Simulation summary

Al₂O₃(0001) (α phase, bare surface), reaction Al(SCH3)2* + CH3SH(g) → Al(SCH3)3* + H* (on O) at a top Al atom (originally bonded to 3 O), 1.37 nm² cell by HSE06-D3(BJ)//r2SCAN+rVV10 (remark: not checked against measurements) => reaction energy of ligand uptake -2.80 eV
fluorinated m-ZrO₂(1̄11) with 18.0 F/nm², reaction Zr(OiPr)2* + F* + iPrOH(g) → Zr(OiPr)3* + HF(g) at a top Zr atom (originally bonded to 6 F; already out on the surface, 6.4 Å from its lattice site), in a rebuilt form of the surface, 1.33 nm² cell by ωB97M-V//r2SCAN+rVV10 (remark: not checked against measurements; includes a rearrangement of the surface; the surface has many rebuilt forms, and lower ones may exist; the surface is metastable, as it has a lower form) => reaction energy of ligand uptake 0.01 eV
CaF₂ surface with (111) orientation, reaction Ca* + F* + CH3OH(g) → Ca(OCH3)* + HF(g) at a top Ca atom (originally bonded to 7 F), 1.52 nm² cell by HSE06-D3(BJ)//r2SCAN+rVV10 (remark: not checked against measurements) => reaction energy of ligand uptake 0.70 eV
bare Cu2O(111), reaction CuCl(py)* + pyridine(g) → CuCl(py)2* (py = pyridine) at a top Cu atom (originally bonded to 1 O), 1.24 nm² cell by r2SCAN+rVV10 (remark: not checked against measurements; another spin state is close in energy; crowded by its periodic images; its electronic state is in doubt) => reaction energy of ligand uptake -1.24 eV
fluorinated MgO(111), with 13.1 F per nm², reaction Mg(CH3)* + F* + CH4(g) → Mg(CH3)2* + HF(g) at a top Mg atom (originally bonded to 3 O and 3 F), 1.22 nm² cell by HSE06-D3(BJ)//r2SCAN+rVV10 (remark: not checked against measurements) => reaction energy of ligand uptake 3.08 eV
MnCl₂ surface with (101̄4) orientation, reaction Mn* + Cl* + C2H6(g) → Mn(C2H5)* + HCl(g) at a top Mn atom (originally bonded to 5 Cl), 1.58 nm² cell by RPBE//r2SCAN+rVV10 (remark: not checked against measurements) => reaction energy of ligand uptake 2.72 eV
α-AlF3(01-12) at its sixfold site, reaction Al* + F* + Htfac(g) → Al(tfac)* + HF(g) (tfac = trifluoroacetylacetonate) at a top Al atom (originally bonded to 6 F), 1.92 nm² cell by HSE06-D3(BJ)//r2SCAN+rVV10 (remark: not checked against measurements) => reaction energy of ligand uptake -1.22 eV
CuCl₂ surface with (001) orientation, reaction Cu* + Cl* + Hacnac(g) → Cu(acnac)* + HCl(g) (acnac = 4-iminopent-2-en-2-olate) at a top Cu atom (originally bonded to 4 Cl), 1.67 nm² cell by RPBE//r2SCAN+rVV10 (remark: not checked against measurements; a lower magnetic state may exist; its electronic state is in doubt) => reaction energy of ligand uptake 1.03 eV
BaF₂ surface with (111) orientation, reaction Ba* + F* + HNMe2(g) → Ba(NMe2)* + HF(g) at a top Ba atom (originally bonded to 7 F), 1.48 nm² cell by ωB97M-V//r2SCAN+rVV10 (remark: not checked against measurements) => reaction energy of ligand uptake 2.22 eV
YF₃ surface with (010) orientation, reaction YBr* + F* + SiBr4(g) → YBr2* + SiFBr3(g) at a top Y atom (originally bonded to 8 F), 1.66 nm² cell by ωB97M-V//r2SCAN+rVV10 (remark: not checked against measurements) => reaction energy of ligand uptake -0.52 eV
SnF₄ surface with (001) orientation, reaction Sn(OCH3)3* + F* + Si(CH3)3(OCH3)(g) → Sn(OCH3)4* + SiF(CH3)3(g) at a top Sn atom (originally bonded to 6 F), 1.65 nm² cell by r2SCAN+rVV10 (remark: not checked against measurements; a state may be metastable) => reaction energy of ligand uptake 0.07 eV
SrF₂ surface with (111) orientation, reaction Sr* + PEt3(g) → Sr(PEt3)* at a top Sr atom (originally bonded to 7 F), 1.29 nm² cell by RPBE//r2SCAN+rVV10 (remark: not checked against measurements) => reaction energy of ligand uptake 0.12 eV
CoCl₂(101̄4) with one added CoCl₂ unit, reaction Co(NH3)* + NH3(g) → Co(NH3)2* at the added Co atom (originally bonded to 4 Cl), 1.49 nm² cell by r2SCAN+rVV10 (remark: not checked against measurements) => reaction energy of ligand uptake -0.97 eV
fluorinated rutile SnO₂(110) (9.3 F/nm²), reaction Sn(C2H5)2* + F* + C2H6(g) → Sn(C2H5)3* + HF(g) at a top Sn atom (originally bonded to 5 O and 1 F), 1.29 nm² cell by r2SCAN+rVV10 (remark: not checked against measurements; a state may be metastable; sensitive to the slab's thickness) => reaction energy of ligand uptake 1.78 eV
bare rutile GeO2(110), reaction Ge(acac)2* + Hacac(g) → Ge(acac)3* + H* (on O) at a top Ge atom (originally bonded to 5 O), 1.43 nm² cell by HSE06-D3(BJ)//r2SCAN+rVV10 (remark: not checked against measurements; a state may be metastable; crowded by its periodic images; sensitive to the slab's thickness) => reaction energy of ligand uptake -1.44 eV
HfF4(-111), reaction HfH2* + F* + H2(g) → HfH3* + HF(g) at a top Hf atom (originally bonded to 6 F), 1.78 nm² cell by rev-vdW-DF2//r2SCAN+rVV10 (remark: not checked against measurements) => reaction energy of ligand uptake 1.92 eV